Computed values

Crystal; System; Functional; Result
AlN:Ca,Si (8.33 and 8.33 cat%, respectively), layered hexagonal structure with the layers fixed flat; pinned to the wurtzite polymorph's (0001) surface mesh, biaxial in-plane strain of -1%, cation disorder from a single Al40Ca4Si4N48 SQS; r²SCAN+rVV10; "N effective coordination number 3.2; mean bond length at N sites 1.799 Å"
rocksalt Al0.67Sc0.33N co-doped with 4.17% Ca on the cation sublattice and 4.17% O on the anion sublattice; fully relaxed, single Al30Sc16Ca2N46O2 SQS; r²SCAN+rVV10; "N effective coordination number 5.7; mean bond length at N sites 2.104 Å; O effective coordination number 4.8; mean bond length at O sites 2.102 Å"
Hf-substituted wurtzite Al0.75Sc0.25N (cation-site fraction 6.25%) with compensating cation vacancies (cation-site fraction 2.08%); (0001) film, in-plane biaxial strain 0%, a single quasi-random Al32Sc12Hf3N48 configuration; r²SCAN+rVV10; "N effective coordination number 3.7; mean bond length at N sites 1.942 Å"
Ca/Zr co-substituted wurtzite AlN with cation-site fractions of 8.33% Ca and 8.33% Zr; (0001) film, in-plane biaxial strain +1%, a single quasi-random Al40Ca4Zr4N48 configuration; r²SCAN+rVV10; "N effective coordination number 3.7; mean bond length at N sites 1.927 Å"
Al0.75Sc0.25N (wurtzite), Y content 16.7% of cation sites; (0001) film, in-plane biaxial strain 0%, a single quasi-random Al28Sc12Y8N48 configuration; r²SCAN+rVV10; "N effective coordination number 3.6; mean bond length at N sites 1.972 Å"
zinc-blende Al0.67Sc0.33N doped with 12.5% Mg on the cation sublattice and compensated by 4.17% vacancies on the N sublattice; fully relaxed, single Al26Sc16Mg6N46 SQS; r²SCAN+rVV10; "N effective coordination number 3.7; mean bond length at N sites 1.957 Å"
nonpolar orthorhombic Pbcn HfO2 co-doped with 12.5% Nb on the cation sublattice and 6.25% N on the anion sublattice; fully relaxed, single Hf28Nb4O60N4 SQS; r²SCAN+rVV10; "N effective coordination number 2.4; mean bond length at N sites 1.971 Å"
wurtzite GaN with Zn on 6.25% of the cation sites and W on 2.08% of the cation sites; stress-free, one quasi-random Ga44Zn3WN48 cell; r²SCAN+rVV10; "N effective coordination number 3.9; mean bond length at N sites 1.946 Å"
Al0.75Sc0.25N (wurtzite), Ga content 16.7% of cation sites; fully relaxed, single Al28Sc12Ga8N48 SQS; r²SCAN+rVV10; "N effective coordination number 3.8; mean bond length at N sites 1.939 Å"
layered hexagonal (held flat) Al0.75Sc0.25N with Ti on 12.5% of the cation sites and compensating vacancies on 4.17% of the cation sites; stress-free, one quasi-random Al28Sc12Ti6N48 cell; r²SCAN+rVV10; "N effective coordination number 4.3; mean bond length at N sites 1.995 Å"
wurtzite Al0.75Sc0.25N with La on 12.5% of the cation sites; stress-free, one quasi-random Al30Sc12La6N48 cell; r²SCAN+rVV10; "N effective coordination number 3.5; mean bond length at N sites 1.962 Å"
Zn/Ti co-doped zinc-blende AlN (16.7% Zn and 16.7% Ti, as fractions of cation sites); fully relaxed, single Al32Zn8Ti8N48 SQS; r²SCAN+rVV10; "N effective coordination number 3.9; mean bond length at N sites 1.912 Å"
Al0.67Sc0.33N, layered hexagonal, buckling suppressed by constraint, La dopant on 8.33% of cation sites; pinned to the wurtzite polymorph's (0001) surface mesh, biaxial in-plane strain of -1%, cation disorder from a single Al28Sc16La4N48 SQS; r²SCAN+rVV10; "N effective coordination number 3.3; mean bond length at N sites 1.910 Å"
layered hexagonal (held flat) Ga0.75Sc0.25N with La on 2.08% of the cation sites; stress-free, one quasi-random Ga35Sc12LaN48 cell; r²SCAN+rVV10; "N effective coordination number 4.0; mean bond length at N sites 2.021 Å"
zinc blende Al0.67Sc0.33N with La on 16.7% of the cation sites; stress-free, one quasi-random Al24Sc16La8N48 cell; r²SCAN+rVV10; "N effective coordination number 3.4; mean bond length at N sites 1.998 Å"
zinc blende Al0.83Sc0.17N with Ga on 33.3% of the cation sites; stress-free, one quasi-random Al24Ga16Sc8N48 cell; r²SCAN+rVV10; "N effective coordination number 3.9; mean bond length at N sites 1.937 Å"
GaN:Zn,Nb (33.3 and 16.7 cat%, respectively), layered hexagonal structure with the layers fixed flat; fully relaxed, single Ga24Zn16Nb8N48 SQS; r²SCAN+rVV10; "N effective coordination number 3.8; mean bond length at N sites 1.989 Å"
B1-phase GaN with Mg occupying 33.3% and Nb occupying 16.7% of cation sites; fully relaxed, single Ga24Mg16Nb8N48 SQS; r²SCAN+rVV10; "N effective coordination number 5.6; mean bond length at N sites 2.132 Å"
Zn/Ta co-substituted wurtzite GaN with cation-site fractions of 4.17% Zn and 2.08% Ta; fully relaxed, single Ga45Zn2TaN48 SQS; r²SCAN+rVV10; "N effective coordination number 4.0; mean bond length at N sites 1.947 Å"
zincblende Al0.75Sc0.25N with 6.25% Ge and 2.08% charge-compensating vacancies on the cation sublattice; fully relaxed, single Al32Sc12Ge3N48 SQS; r²SCAN+rVV10; "N effective coordination number 3.7; mean bond length at N sites 1.929 Å"
Ga0.75Sc0.25N (wurtzite), Lu content 12.5% of cation sites; fully relaxed, single Ga30Sc12Lu6N48 SQS; r²SCAN+rVV10; "N effective coordination number 3.8; mean bond length at N sites 2.005 Å"
AlN:Mg,Si (8.33 and 8.33 cat%, respectively), layered hexagonal structure with the layers fixed flat; fully relaxed, single Al40Mg4Si4N48 SQS; r²SCAN+rVV10; "N effective coordination number 4.6; mean bond length at N sites 1.940 Å"
wurtzite Al0.83Sc0.17N with Lu on 12.5% of the cation sites; stress-free, one quasi-random Al34Sc8Lu6N48 cell; r²SCAN+rVV10; "N effective coordination number 3.7; mean bond length at N sites 1.944 Å"
layered hexagonal (held flat) GaN with Mg on 8.33% of the cation sites and Hf on 8.33% of the cation sites; stress-free, one quasi-random Ga40Mg4Hf4N48 cell; r²SCAN+rVV10; "N effective coordination number 3.8; mean bond length at N sites 1.976 Å"